Computed values

harmonic transition-state theory on optB88-vdW//rev-vdW-DF2 predicts that N2H4(ads) → NH2NH(ads) + H(ads) on Mo(110) at a NH precoverage of 12.5 nm⁻² (1.12 nm² cell) (remark: the same calculation in rev-vdW-DF2 missed its lab check on clean surfaces' barriers; the barrier may be too high, as the path starts above the reactants' lowest state) has a log10 of the forward rate constant in s⁻¹ (200 °C) of 2.3, a log10 of the forward rate constant in s⁻¹ (300 °C) of 4.0, a log10 of the forward rate constant in s⁻¹ (400 °C) of 5.2 and a log10 of the backward rate constant in s⁻¹ (300 °C, per site at unit coverages) of -0.6.